Computed values

compound, symmetry, system, functional, remark, result
Sb4Te3, R-3m, -1.5% uniaxial strain along [11-20], PBEsol, -, "total energy per atom referenced to zero strain 1.205 meV per atom; σ (uniaxial, tension positive) -0.783 GPa"
tetragonal ErIrSi₃, I4mm, +1.6% uniaxial deformation along [001], SevenNet-l3i5 (machine-learned potential), -, "total energy per atom referenced to zero strain 1.157 meV per atom; σ (uniaxial, tension positive) 1.350 GPa"
hexagonal HfZrB₄, P6/mmm, -1% (101̄0) biaxial strain, PET-OMat-S (machine-learned potential), -, total energy per atom referenced to zero strain 3.860 meV per atom; mean biaxial stress (tension positive) -6.262 GPa
AlSe, -, "two-dimensional (2D) nanosheet, isotropic in-plane strain of -1%", rev-vdW-DF2, -, "total energy per atom referenced to zero strain 1.821 meV per atom; average in-plane stress σ2D (+ tensile, − compressive) -0.981 N/m"
tetragonal In₅CN₄, I4/m, +2.25% (110) biaxial strain, GFN1-xTB (tight binding), -, total energy per atom referenced to zero strain 10.76 meV per atom; mean biaxial stress (tension positive) 5.048 GPa
orthorhombic Ti₂Cu₃Ag₃, Pmm2, +2.4% (001) biaxial strain, MACE-MPA-0 (machine-learned potential), -, total energy per atom referenced to zero strain 9.507 meV per atom; mean biaxial stress (tension positive) 3.957 GPa
monoclinic YScNb₃C₄, Cm, +2.4% biaxial (001) strain at constant perpendicular cell length, PET-OMAD-S (machine-learned potential), -, total energy per atom referenced to zero strain 20.90 meV per atom; mean biaxial stress (tension positive) 9.810 GPa
cubic HfZrIr₆B, F4̄3m, +1.5% (001) biaxial strain, SevenNet-0 (machine-learned potential), -, total energy per atom referenced to zero strain 6.529 meV per atom; mean biaxial stress (tension positive) 4.600 GPa
orthorhombic Na₄Si₃Ge, Pmm2, +1% biaxial (010) strain at constant perpendicular cell length, PET-OMAD-S (machine-learned potential), -, total energy per atom referenced to zero strain 1.321 meV per atom; mean biaxial stress (tension positive) 0.867 GPa
trigonal Mg₂CdZnS₄, P3m1, -1.2% (0001) biaxial strain, MACE-MPA-0 (machine-learned potential), -, total energy per atom referenced to zero strain 2.141 meV per atom; mean biaxial stress (tension positive) -1.249 GPa
orthorhombic Y₅ScGa₂O₂, Amm2, +3% shear deformation between [010] and [100], PET-OMAD-S (machine-learned potential), -, total energy per atom referenced to zero strain 2.867 meV per atom; shear component of the stress tensor 1.564 GPa
rhombohedral BaTa₂As₂O₁₁, R3̄m, +1.5% shear deformation between [11̄00] and [112̄0], r2SCAN, -, total energy per atom referenced to zero strain 0.708 meV per atom; shear component of the stress tensor 0.859 GPa
Ca2MnSbO6, C2/m, +2.4% shear strain between [001] and [010], PET-OMat-S+D3(BJ) (machine-learned potential), not the ground state, total energy per atom referenced to zero strain 1.625 meV per atom; shear component of the stress tensor 1.782 GPa
orthorhombic SrPb₄Se₄S, Immm, -1% (100) biaxial strain, PET-MAD-S 1.6 (machine-learned potential), -, total energy per atom referenced to zero strain 1.579 meV per atom; mean biaxial stress (tension positive) -0.901 GPa
triclinic Ag₅Al₄, P1̄, +1.5% axial strain along [001] at fixed cross-section, EAM (force field), -, "total energy per atom referenced to zero strain 1.644 meV per atom; σ (uniaxial, tension positive) 1.996 GPa"
rhombohedral CoNi₄, R3̄m, +2.4% uniaxial deformation along [0001], SevenNet-l3i5 (machine-learned potential), -, "total energy per atom referenced to zero strain 6.489 meV per atom; σ (uniaxial, tension positive) 7.985 GPa"
tetragonal Pd₂Pt₂Al, I4/mmm, +2% uniaxial deformation along [100], MACE-MPA-0 (machine-learned potential), -, "total energy per atom referenced to zero strain 2.262 meV per atom; σ (uniaxial, tension positive) 2.257 GPa"
monoclinic Nb₂Co₇, C2/m, +0.8% (100) biaxial strain, MACE-MPA-0 (machine-learned potential), -, total energy per atom referenced to zero strain 1.295 meV per atom; mean biaxial stress (tension positive) 2.045 GPa
rutile MgF2, P42/mnm, -3% biaxial strain in the (001) plane, CHGNet 0.3.0 (machine-learned potential), -, total energy per atom referenced to zero strain 10.47 meV per atom; mean biaxial stress (tension positive) -5.077 GPa
rhombohedral Sr₃BiO₆, R3̄, -1% uniaxial deformation along [0001], PBEsol, -, "total energy per atom referenced to zero strain 0.550 meV per atom; σ (uniaxial, tension positive) -0.885 GPa"
monoclinic Sr₃Hg₂P₄, C2/m, +3% (010) biaxial strain, vdW-DF3-opt2, -, total energy per atom referenced to zero strain 12.70 meV per atom; mean biaxial stress (tension positive) 2.733 GPa
monoclinic NaTiSe₄, P2₁/c, +1% (010) biaxial strain, PET-MAD-S 1.6 (machine-learned potential), -, total energy per atom referenced to zero strain 0.808 meV per atom; mean biaxial stress (tension positive) 0.537 GPa
tetragonal Pu₃Al, P4mm, +1.2% (001) biaxial strain, PET-OMat-S (machine-learned potential), -, total energy per atom referenced to zero strain 1.410 meV per atom; mean biaxial stress (tension positive) 0.929 GPa
PdN2F14, I4/m, +4.5% biaxial strain in the (001) plane, PET-OMAD-S+D3(BJ) (machine-learned potential), -, total energy per atom referenced to zero strain 2.720 meV per atom; mean biaxial stress (tension positive) 0.656 GPa